DFT results

In₂Te₃ (monolayer, structure type α-In₂Se₃), relaxed from a polar starting structure with the fourfold-coordinated metal at the bottom and the sixfold-coordinated one on top by r2SCAN+rVV10 (remark: not checked against measurements) => separation of the two outermost atomic planes 7.35 angstrom, out-of-plane offset of the central anion from the metals' mean height, positive upward 0.460 angstrom, out-of-plane dipole moment per unit area P_2D (positive upward) -8.9 pC/m, V(top vacuum) − V(bottom vacuum) -1.005 V